Computed values

We ran HSE06 hybrid DFT on a pair made of substitutional Mo on the In site and substitutional N on the O site in bixbyite indium(III) oxide in Ia-3, #206 (lowest-energy configuration for each charge state) (remark: the supercell may bias an open shell's anisotropy; its two charges lie on unlike sites or axes; not checked against measurements) and found that its transition level above the valence band top at a hydrostatic volume change of -1.5% (+2/+1) is 2.215 eV, its transition level above the valence band top at a hydrostatic volume change of +1.5% (+2/+1) is 2.289 eV, its transition level above the valence band top at -2% biaxial strain in the (001) plane in the most favourable orientation (+2/+1) is 2.170 eV, its transition level above the valence band top at +2% biaxial strain in the (001) plane in the most favourable orientation (+2/+1) is 2.283 eV, its transition level above the valence band top at -1% strain under uniaxial stress along [110] in the most favourable orientation (+2/+1) is 2.250 eV and its transition level above the valence band top at +1% strain under uniaxial stress along [110] in the most favourable orientation (+2/+1) is 2.279 eV.
When randomly placed Sb atoms on Rh sites in Rh in Fm-3m (12.0 per 100 lattice sites) is calculated with DFT (PBEsol), the typical distance from Sb to the nearest Sb is 3.08 Å, the typical distance from Sb to the nearest Rh is 2.62 Å and the typical distance from Rh to the nearest Rh is 2.64 Å.
When substitutional Ce on the Zn site in B4 zinc oxide (charge state +2) is calculated with HSE06 hybrid DFT, the distance from Ce to O (the 3 nearest O) is 2.09 Å, the stretching force constant between Ce and O (the 3 nearest O) is 10.9 eV/Å², the distance from Ce to O (the 4th nearest O) is 2.15 Å and the stretching force constant between Ce and O (the 4th nearest O) is 8.4 eV/Å².
When SiH2Br2* dissociation into SiHBr2* and H* on the Si-terminated C49-TiSi2(021) surface (a < c < b) is calculated with rev-vdW-DF2 (remark: this method missed its lab check; the path may rise further; only an estimate, as no saddle converged), the activation barrier from the adsorbed reactant is 0.34 eV and the energy of the transition state relative to the gas-phase reactant is -0.06 eV.
We ran r2SCAN+rVV10//rev-vdW-DF2 on the reaction Co(acac)3* → Co(acac)2* + acac* on Si-terminated CoSi2(111) precovered with 6.1 H per nm² (1.49 nm² cell, acac: acetylacetonate) (remark: the same calculation in rev-vdW-DF2 missed its lab check on clean surfaces' barriers; DFT didn't follow the whole path; the clean surface's value is doubtful) and found that its energy of the transition state less that on the clean surface, both relative to the gas is 0.45 eV.
We ran r2SCAN ΔSCF on HSE06 geometries on a Hf atom (bonded to 5 O at 2.02 to 2.11 Å; 3.3 Å from the defect's centre; 3.5 Å into the amorphous HfO2 from the SiO2/HfO2 interface nearest the channel's lower face) at interstitial H (charge +1; 5.2 Å into the amorphous HfO2 from the SiO2/HfO2 interface nearest the channel's lower face) in a stack of HfO2/SiO2 (IL)/Si(110) (remark: atoms' shifts narrowly missed their lab check; one small model of the interface; includes a wider rearrangement of the stack; without the defect, a final state kept from drawing electrons into an empty level; a final state kept from drawing electrons into an empty level; the frozen core made Hf's shifts 21% too large in test molecules) and found that its core-level Hf 4f binding-energy shift (relative to the same atom without the defect) is 0.70 eV.
When wurtzite AlN doped with Ca on 6.25% of cation sites and charge-compensated by vacancies on 2.08% of the N sites (stress-free, single Al45Ca3N47 special quasirandom structure, collective polarization reversal through the hexagonal-BN-like intermediate) is calculated with DFT-LDA (remark: not checked against measurements), the switching barrier is 155.2 meV per formula unit, the energy of the reversed state relative to the start, with the dopants left in place is -3.2 meV per formula unit and the spontaneous polarization (half the charge switched along c) is 125.1 μC/cm².
When the band of the Ru-C stretch of C bonded to O, Ru and two W (the lower in wavenumber of 2 such; one mode per cell) at the reacting site after the step Ru(dmbd)(CO)3 → Ru(dmbd)(CO)2* + CO* (dmbd = 2,3-dimethylbutadiene) on pristine W(110) slab (1.1 nm² per periodic cell) is calculated with rev-vdW-DF2 (remark: such values missed their lab check in r2SCAN+rVV10; the product may have lower forms), the harmonic wavenumber is 446 cm-1.
We ran HSE06 on r2SCAN geometries on a Ga atom (bonded to 5 O at 1.85 to 2.14 Å) in amorphous multicomponent oxide with In, Ga and Zn cations in a mole ratio of 1:2:1 (quenched structure 6, no defects) (remark: such values missed their lab check; a learned potential made the glass) and found that its quadrupole coupling C_Q of ⁷¹Ga is 17.7 MHz.
We ran DFT-LDA on a one-layer CuBiP2Se6 sheet adopting the CuInP2S6 structure (antipolar form, alternate rows of cells reversed, at the polar phase's lattice) (remark: not checked against measurements) and found that its energy relative to the polar form is -78.3 meV per 10-atom cell.
We ran harmonic transition-state theory on r2SCAN+rVV10//rev-vdW-DF2 on the reaction Hf(CH3)2Cp2* → Hf(CH2)(CH3)Cp2* + H* on Si-terminated HfSi(210) (axes b < c < a) (remark: the same calculation in rev-vdW-DF2 missed its lab check on barriers) and found that its log10 of the forward rate constant in s⁻¹ (200 °C) is 3.1, its log10 of the forward rate constant in s⁻¹ (300 °C) is 4.8, its log10 of the forward rate constant in s⁻¹ (400 °C) is 6.0, its log10 of the backward rate constant in s⁻¹ (300 °C, per site at unit coverages) is 1.9 and its log10 of the reaction probability per collision from the gas (300 °C) is -1.4.
We ran r2SCAN meta-GGA on one Y interstitial in carbon-doped oxide (SiCOH) with a methyl-to-Si ratio of 1/3 (q = +1, mean over supercells) (remark: not checked against measurements; the glass is a bond-switching model; a lower path may be missing; a saddle is unconfirmed) and found that its barrier to migrate 10 Å from its lowest site is 3.54 eV.
We ran r2SCAN+rVV10//rev-vdW-DF2 on the reaction Ru(acac)2(CO)2* + H* → Ru(acac)(CO)2* + Hacac* on Al-terminated RuAl(100) precovered with 11.2 H per nm² (1.61 nm² cell, Hacac: acetylacetone (enol), acac: acetylacetonate) (remark: the same calculation in rev-vdW-DF2 missed its lab check on clean surfaces' barriers; the barrier may be too low, as DFT didn't follow the whole path; DFT didn't follow the whole path) and found that its activation barrier from the separately adsorbed reactants is 2.16 eV.
We ran r2SCAN meta-GGA on substitutional Sc on the La site in hexagonal lanthana in P-3m1, #164 (charge state 0) and found that its Bader charge of O (mean over 4 atoms 2.0 Å from the defect's centre) is -1.37 e, its Bader charge of O (mean over 3 atoms 3.2 Å from the defect's centre) is -1.43 e, its Bader charge of La (mean over 3 atoms 3.5 Å from the defect's centre) is 2.09 e and its Bader charge of La (mean over 5 atoms 3.9 Å from the defect's centre) is 2.10 e.
When the protolytic ligand exchange Al(CH3CH(CH3)O)(CH3)2 + N2H4 → Al(CH3CH(CH3)O)(NH2NH)(CH3) + CH4 in the gas phase is calculated with CCSD(T)//ωB97X-D3(BJ) (remark: the same calculation in ωB97M-V missed its lab check on activation energies), the activation enthalpy at 298 K (from separated reactants, singlet path) is 24.3 kJ/mol.
We ran HSE06 on r2SCAN+rVV10 geometries on wurtzite AlN with Be on 4.17% of the cation sites and Si on 4.17% of the cation sites (stress-free, one quasi-random Al44Be2Si2N48 cell, lowest unconstrained path found for polarization reversal in 48 formula units) (remark: not checked against measurements) and found that its switching barrier is 85.8 meV per formula unit.